Computed values

| compound | space group | theory | result |
|---|---|---|---|
| orthorhombic TiWGe | Pnma | r²SCAN | per-atom electron population of the occupied Ge(4p) states 3.1; EF-referenced center of mass of the occupied Ge 4p partial DOS -4.10 eV |
| orthorhombic ordered SrIn₀.₅Ga₁.₅ | Fmmm | r²SCAN | per-atom electron population of the occupied In(5s) states 1.1; EF-referenced center of mass of the occupied In 5s partial DOS -5.80 eV; per-atom electron population of the occupied In(5p) states 2.6; EF-referenced center of mass of the occupied In 5p partial DOS -1.97 eV; per-atom electron population of the occupied Ga(4s) states 1.1; EF-referenced center of mass of the occupied Ga 4s partial DOS -6.45 eV |
| Hf3Ti2Sn | Cmmm | r²SCAN | per-atom electron population of the occupied Hf(5d) states 3.1; EF-referenced center of mass of the occupied Hf 5d partial DOS -1.63 eV; per-atom electron population of the occupied Ti(3d) states 2.8; EF-referenced center of mass of the occupied Ti 3d partial DOS -1.18 eV; per-atom electron population of the occupied Sn(5s) states 1.3; EF-referenced center of mass of the occupied Sn 5s partial DOS -8.26 eV |
| tetragonal Cs₂KAg₂Br₇ | I4/mmm | r2SCAN+rVV10 | per-atom electron population of the occupied Cs(5p) states 6.0; EF-referenced center of mass of the occupied Cs 5p partial DOS -7.26 eV; per-atom electron population of the occupied K(3p) states 6.0; EF-referenced center of mass of the occupied K 3p partial DOS -12.90 eV; per-atom electron population of the occupied Ag(4d) states 9.6; EF-referenced center of mass of the occupied Ag 4d partial DOS -3.77 eV |
| tetragonal LiCuIn₂Te₄ | I4̄ | r2SCAN+rVV10 | per-atom electron population of the occupied Cu(3d) states 9.8; DOS-weighted average of E − E_VBM over occupied Cu 3d states -1.80 eV; per-atom electron population of the occupied In(5s) states 1.1; DOS-weighted average of E − E_VBM over occupied In 5s states -6.15 eV; per-atom electron population of the occupied In(5p) states 1.7; per-atom electron population of the occupied Te(5s) states 1.7 |
| orthorhombic Cu₂CoGeSe₄ | Pmn2₁ | r²SCAN | per-atom electron population of the occupied Cu(3d) states 9.7; DOS-weighted average of E − E_VBM over occupied Cu 3d states -2.03 eV; per-atom electron population of the occupied Co(3d) states 7.5; DOS-weighted average of E − E_VBM over occupied Co 3d states -2.82 eV; per-atom electron population of the occupied Ge(4s) states 1.4; DOS-weighted average of E − E_VBM over occupied Ge 4s states -10.00 eV |
| rhombohedral LaY₂Rh₉ | R3̄m | r²SCAN | per-atom electron population of the occupied La(5d) states 2.1; EF-referenced center of mass of the occupied La 5d partial DOS -2.71 eV; per-atom electron population of the occupied La(4f) states 0.2; EF-referenced center of mass of the occupied La 4f partial DOS -1.83 eV; per-atom electron population of the occupied Y(4d) states 1.9; EF-referenced center of mass of the occupied Y 4d partial DOS -2.37 eV |
| orthorhombic Ca₂Si₃ | Cmcm | r²SCAN | per-atom electron population of the occupied Si(3p) states 3.4; EF-referenced center of mass of the occupied Si 3p partial DOS -3.69 eV |
| triclinic CrV₂O₆ | P1̄ | r2SCAN+U | per-atom electron population of the occupied Cr(3d) states 4.0; DOS-weighted average of E − E_VBM over occupied Cr 3d states -3.06 eV; per-atom electron population of the occupied V(3d) states 2.9; DOS-weighted average of E − E_VBM over occupied V 3d states -4.51 eV; per-atom electron population of the occupied O(2p) states 4.8; DOS-weighted average of E − E_VBM over occupied O 2p states -4.14 eV |
| tetragonal ZrCuIn₂ | P4/mmm | r²SCAN | per-atom electron population of the occupied In(5p) states 2.3; EF-referenced center of mass of the occupied In 5p partial DOS -3.15 eV |
| cubic Tl₆MnNbS₈ | P4̄3m | r2SCAN+rVV10 | per-atom electron population of the occupied S(3p) states 4.5; DOS-weighted average of E − E_VBM over occupied S 3p states -3.14 eV |
| tetragonal Pd₅Cu₂In | I4/mmm | r²SCAN | per-atom electron population of the occupied In(5p) states 2.1; EF-referenced center of mass of the occupied In 5p partial DOS -3.87 eV |
| C7H5N3O | P21/c | r2SCAN+rVV10 | per-atom electron population of the occupied C(2p) states 2.6; DOS-weighted average of E − E_VBM over occupied C 2p states -4.90 eV; per-atom electron population of the occupied H(1s) states 0.6; DOS-weighted average of E − E_VBM over occupied H 1s states -5.95 eV; per-atom electron population of the occupied O(2p) states 4.4; DOS-weighted average of E − E_VBM over occupied O 2p states -4.46 eV |
| monoclinic Zr₃FeIr₂Ga₂Al | Cm | r²SCAN | per-atom electron population of the occupied Zr(4d) states 3.0; EF-referenced center of mass of the occupied Zr 4d partial DOS -2.66 eV; per-atom electron population of the occupied Fe(3d) states 6.8; EF-referenced center of mass of the occupied Fe 3d partial DOS -2.23 eV; per-atom electron population of the occupied Ir(5d) states 7.9; EF-referenced center of mass of the occupied Ir 5d partial DOS -3.19 eV |
| orthorhombic K₂LiHgCl₅ | Cmc2₁ | r2SCAN+rVV10 | per-atom electron population of the occupied K(3p) states 6.0; DOS-weighted average of E − E_VBM over occupied K 3p states -11.21 eV; per-atom electron population of the occupied Hg(5d) states 10; DOS-weighted average of E − E_VBM over occupied Hg 5d states -5.06 eV; per-atom electron population of the occupied Cl(3p) states 5.7; DOS-weighted average of E − E_VBM over occupied Cl 3p states -1.25 eV |
| tetragonal ordered BaZn₂In₁.₅Al₀.₅ | P4̄m2 | r²SCAN | per-atom electron population of the occupied In(5p) states 3.1; EF-referenced center of mass of the occupied In 5p partial DOS -2.09 eV; per-atom electron population of the occupied Al(3p) states 2.7; EF-referenced center of mass of the occupied Al 3p partial DOS -2.35 eV |